crystal & system & functional & remark & electronic reaction energy [eV] & reaction free energy with each gas at 1 bar (200 °C) [eV] & reaction free energy with each gas at 1 bar (300 °C) [eV] & reaction free energy with each gas at 1 bar (400 °C) [eV] \\
\hline
reaction Mo(N(CH3)2)4(g) + 4 NH3(g) → Mo(s) + 8 HCN(g) + 14 H2(g) & - & RPBE//rev-vdW-DF2 & this method missed its lab check, putting depositions too far uphill & 14.67 & 0.44 & -1.83 & -4.14 \\
reaction Ni(dmap)2(g) + 2/3 Si3H8(g) → NiSi2(s) + Hdmap(g) + CH3N(CH3)CH2C(CH3)O(g) + 8/3 H2(g) & Hdmap: 1-dimethylamino-2-propanol, dmap: 1-dimethylamino-2-propoxide & r²SCAN+rVV10//rev-vdW-DF2 & this method missed its lab check, putting depositions too far uphill & -1.19 & -3.42 & -3.85 & -4.27 \\
reaction Pt(CH2CHCH2)2(g) → Pt(s) + 7/2 C(s) + 5/2 CH4(g) & - & r²SCAN+rVV10//rev-vdW-DF2 & this method missed its lab check, putting depositions too far uphill & -4.31 & -5.14 & -5.29 & -5.44 \\
the reaction WOCl4(g) + 1/2 CH3CH(CH3)OH(g) → W(s) + 3/2 CO(g) + 4 HCl(g) & - & RPBE//rev-vdW-DF2 & this method missed its lab check, putting depositions too far uphill & 4.00 & 0.85 & 0.30 & -0.26 \\
reaction 1/2 [ScBr3]2(g) + 4 SiHCl3(g) → ScSi(s) + 3 SiBrCl3(g) + 1/2 H2(g) + 3 HCl(g) & - & rev-vdW-DF2 & this method missed its lab check, putting depositions too far uphill & 3.75 & 2.65 & 2.43 & 2.22 \\
reaction Al(C2H5)3(g) + 1/2 [Cu(Me-amd)]2(g) → Cu(s) + Al(Me-amd)(C2H5)2(g) + C2H4(g) + 1/2 H2(g) & Me-amd: N,N'-dimethylacetamidinate & r²SCAN+rVV10//rev-vdW-DF2 & this method missed its lab check, putting depositions too far uphill & -1.28 & -2.06 & -2.20 & -2.34 \\
reaction 5 Ti(CH3)2Cp2(g) + 13 SiH3N(CH3)2(g) → Ti5Si3(s) + 10 cyclo[CH(SiH3)CHCHCHCH](g) + 13 CH3NCH2(g) + 5 C2H4(g) + 16 H2(g) & - & RPBE//rev-vdW-DF2 & this method missed its lab check, putting depositions too far uphill & 21.63 & 0.75 & -2.85 & -6.47 \\
reaction Sc(Me-amd)Cp2(g) + 3 [AlCl3]2(g) + 8 H2(g) → Al3Sc(s) + Al(Me-amd)Cl2(g) + 2 AlCp(g) + 16 HCl(g) & Me-amd: N,N'-dimethylacetamidinate & RPBE//rev-vdW-DF2 & this method missed its lab check, putting depositions too far uphill & 19.70 & 14.45 & 13.39 & 12.35 \\